θ-Al2O3 (C2/m), Hg substituting for Al (6-fold site), 1 in 12
functional: PBE
energy of substitution: 9.30 eV

TiTaSi₄ (C2), Sn_Si (site 1 of 4), on 1 of 20 sublattice sites
functional: PBEsol
energy of substitution: 1.48 eV

BaPtP (P2₁3), K_Ba, on 1 of 8 sublattice sites
functional: LDA
remark: doubtful: it includes the strain energy of another functional's geometry
energy of substitution: 1.49 eV

cubic RhSi (P2₁3), Sb_Si, on 1 of 16 sublattice sites
functional: PET-MAD-S 1.6 (machine-learned potential)
energy of substitution: 2.10 eV

Cu2InGaO4 (P-3m1), Si substituting for Ga, 1 in 4
functional: SevenNet-0 (machine-learned potential)
energy of substitution: -1.10 eV

SrPb₃S₂Se₂ (R3̄m), K_Sr, on 1 of 4 sublattice sites
functional: PBE
energy of substitution: 2.49 eV

WMoO₆ (P4/nmm), Ta_Mo, on 1 of 4 sublattice sites
functional: PET-OMAD-S (machine-learned potential)
energy of substitution: -1.77 eV

WTi₃O₈ (Cmmm), vanadium replacing Ti (site 1 of 2), on 1 of 6 sublattice sites
functional: r2SCAN
remark: doubtful: it includes the strain energy of another functional's geometry
energy of substitution: 1.33 eV

Al₂Cu (P3̄m1), Co_Cu, on 1 of 9 sublattice sites
functional: PET-OMat-S (machine-learned potential)
energy of substitution: -0.35 eV

Al₄Te₂SeS, P_S in a sheet, on 1 of 4 sublattice sites
functional: LDA
remark: doubtful: it includes the strain energy of another functional's geometry
energy of substitution: 1.99 eV

TiSnS4 (P2/m), Nb substituting for Ti, 1 in 4
functional: MACE-MPA-0 (machine-learned potential)
remark: doubtful: it includes the strain energy of another functional's geometry
energy of substitution: 0.72 eV

Ni2GeO4 (Fd-3m), Ga substituting for Ge, 1 in 4
functional: PBEsol
energy of substitution: -0.16 eV

HfZrGe2S2 (P4mm), Br substituting for S (next to 4 Hf and 1 Zr), 1 in 8
functional: revPBE
remark: doubtful: it includes the strain energy of another functional's geometry
energy of substitution: 1.86 eV

3C-GaP, Sb_P, on 1 of 27 sublattice sites
functional: r2SCAN
energy of substitution: 1.19 eV

Cr3Si-type Ti₃Pt, Mg_Ti, on 1 of 24 sublattice sites
functional: PBEsol
energy of substitution: 1.14 eV

GaAl₂P₃ (P1), Ge_Al (site 2 of 4), on 1 of 8 sublattice sites
functional: PBE
energy of substitution: 1.80 eV